First-principles data

corundum-type diindium trioxide, neutral point defect Va_O, 30-site supercell, μ_O at the O-rich limit by vdW-DF (remark: doubtful: it includes the strain energy of another functional's geometry) => E_form 3.58 eV
Sb₄Se₃S₃, nanosheet by HSEsol (remark: doubtful: it includes the strain energy of another functional's geometry) => enthalpy of mixing from the two-dimensional end members Sb₂S₃ and Sb₂Se₃ of the same structure type 7.521 meV/atom
titanium niobium nitride (TiNb₂N₃) [Cmcm, no. 63] by r²SCAN => lattice constant a 2.963 Å, b-axis lattice constant 15.37 Å, unit cell dimension c 5.422 Å
LiAlO2 [P41212], (001) surface, 9.4 Å film by LAK (remark: doubtful: it includes the strain energy of another functional's geometry) => specific surface energy 1.83 J/m^2
VFe₂Sn intermetallic [Fm3̄m, no. 225], neutral point defect Sn_Fe, 32-atom supercell, elemental reference states by r²SCAN (remark: not the ground state; doubtful: it includes the strain energy of another functional's geometry) => E_form 3.42 eV
cubic boron monophosphide, (110) surface, 8.0-Å-thick slab by GGA-PBEsol => specific surface energy 2.22 J/m^2
Cd3S2Se [P3m1] by r²SCAN => lattice constant a 4.225 Å, unit cell dimension c 20.64 Å
hafnium(IV) sulfide [P6₃mc, no. 186], nanosheet, 1-layer by HSE => theoretical band gap 2.03 eV; vs experiment: bulk HfS2 (C6): band gap 1.96 eV (indirect)
palladium, film with its surfaces parallel to the (101̄0) planes, slab thickness of about 9 Å by GGA-PBE => average DOS within approximately ±0.2 eV of the Fermi level 1.654 states/eV per atom
beta-Ti3Au [Pm-3n], Cu substituting for Au, 1 in 8 by r²SCAN => average DOS within approximately ±0.4 eV of the Fermi level 1.024 states/eV per atom
aluminum orthotantalate [P2/c, no. 13], (001) surface, 7.3-Å-thick slab by GGA-PBEsol => theoretical band gap 2.96 eV
InGaSbBi [R3m, no. 160], (112̄0) surface, 9.1-Å-thick slab by GGA-PBEsol => electron affinity (EA) 3.95 eV